Calculated properties

Fr2CuAgTiSe4 [C222] was studied in HISS+SOC, where its calculated band gap equals 2.47 eV.
RbLiCu2Br4 [I222] was studied in HSEsol, where its bulk modulus equals 11 GPa.
Within WC, calcite-type gallium orthoborate [R-3c] is found to have a calculated band gap of 4.14 eV.
Within GGA-PBEsol, K2NaAgO2 [P-4m2] is found to have a highest zone-centre vibration of the computed cell of 316.4 cm⁻¹ and an energy of mixing from KNaO and KAgO in the P4/nmm structure of 3.756 meV/atom.
Mo2SbP [Pmn21] was studied in PET-MAD-S 1.6 (machine-learned potential), where its volume equals 17.0 Å³ per atom.
SrCuIn2Sn [I4mm] was studied in SevenNet-0 (machine-learned potential), where its shear modulus (Hill average) equals 7.51 GPa, its Young's modulus (Hill average) equals 21.27 GPa, its elastic constant C11 equals 55.92 GPa, its elastic constant C12 equals 31.60 GPa, its elastic constant C13 equals 37.21 GPa and its elastic constant C33 equals 52.01 GPa.
Ga7NAs6 [R3] was studied in r²SCAN, where its calculated band gap equals 0.68 eV.
Within MACE-MPA-0 (machine-learned potential), CsNaNb2O6 [Pm] is found to have a volume of 16.2 Å³ per atom.